Calculated properties

According to SCAN, InRhPtSc (F4̄3m) has a density of electronic states g(E) within roughly 0.2 eV on either side of the Fermi level of 0.688 states/eV per atom and a ⟨v_F⟩ of 4.802 10⁵ m/s. At the r2SCAN level, NbV (Cmmm) shows a density of electronic states g(E) within roughly 0.2 eV on either side of the Fermi level of 1.467 states/eV per atom and a ⟨v_F⟩ of 4.274 10⁵ m/s. According to r2SCAN, SnCuCa (P4/nmm) has a density of electronic states g(E) within roughly 0.2 eV on either side of the Fermi level of 0.462 states/eV per atom. At the PBEsol level, Al₂PdPt₃Y₂ (P3m1) shows a density of electronic states g(E) within roughly 0.2 eV on either side of the Fermi level of 0.528 states/eV per atom, an isotropic shear modulus μ (Hill approximation) of 50.80 GPa, a polycrystalline Young's modulus (Hill) of 135.5 GPa, an elastic tensor component C11 of 212.1 GPa, an elastic tensor component C12 of 123.5 GPa and an elastic tensor component C13 of 91.80 GPa. According to BEEF-vdW, YPtGe (P63mc) has a density of electronic states g(E) within roughly 0.2 eV on either side of the Fermi level of 0.534 states/eV per atom. At the r2SCAN level, Hg2GeSnBi4 (I-4) shows a density of electronic states g(E) within roughly 0.2 eV on either side of the Fermi level of 0.155 states/eV per atom. According to optB86b-vdW, FeMn₃Hf₂ (R3̄m) (under uniaxial strain of +2% in the [0001] direction, other dimensions fixed) has a density of electronic states g(E) within roughly 0.2 eV on either side of the Fermi level of 0.981 states/eV per atom, a spin polarisation near the Fermi level of 0.59 % and a maximum atom-resolved spin moment of 1.480 Bohr magnetons. According to r2SCAN, ZnCu₃ (P6₃/mmc) has a density of electronic states g(E) within roughly 0.2 eV on either side of the Fermi level of 0.256 states/eV per atom. At the r2SCAN level, Mo2IrNi (Cmmm) shows a density of electronic states g(E) within roughly 0.2 eV on either side of the Fermi level of 0.786 states/eV per atom, a ⟨v_F⟩ of 4.022 10⁵ m/s, a Drude ħω_p (rms average over x, y and z) of 6.072 eV and an orientationally averaged ρλ figure of merit of 7.571 10⁻¹⁶ Ω m². At the PBEsol+SOC level, ZrSc₄Al (P4/mmm) shows a density of electronic states g(E) within roughly 0.2 eV on either side of the Fermi level of 1.214 states/eV per atom. At the r2SCAN level, Zr₂O (P3̄m1) shows a density of electronic states g(E) within roughly 0.2 eV on either side of the Fermi level of 0.296 states/eV per atom and a ⟨v_F⟩ of 5.626 10⁵ m/s. According to r2SCAN, InNbZr (I4mm) has a density of electronic states g(E) within roughly 0.2 eV on either side of the Fermi level of 1.079 states/eV per atom, a ⟨v_F⟩ of 2.449 10⁵ m/s, a Drude ħω_p (rms average over x, y and z) of 3.180 eV, a ħω_p,ab of 3.381 eV, a ħω_p,c of 2.731 eV and an orientationally averaged ρλ figure of merit of 14.06 10⁻¹⁶ Ω m². According to PBEsol, Mg2PdH4 (I4/mmm) has a density of electronic states g(E) within roughly 0.2 eV on either side of the Fermi level of 0.123 states/eV per atom, an isotropic shear modulus μ (Hill approximation) of 42.39 GPa, a polycrystalline Young's modulus (Hill) of 107.7 GPa, an elastic tensor component C11 of 124.4 GPa, an elastic tensor component C12 of 75.60 GPa and an elastic tensor component C13 of 28.85 GPa. At the LDA level, InCuBa₂ (Fm3̄m) shows a density of electronic states g(E) within roughly 0.2 eV on either side of the Fermi level of 0.834 states/eV per atom and a ⟨v_F⟩ of 4.231 10⁵ m/s. At the WC level, Nb₃Se (Pm3̄n) shows a density of electronic states g(E) within roughly 0.2 eV on either side of the Fermi level of 0.629 states/eV per atom. At the HISS level, AgPd₅S (P4/mmm) (remark: doubtful) shows a density of electronic states g(E) within roughly 0.2 eV on either side of the Fermi level of 0.317 states/eV per atom.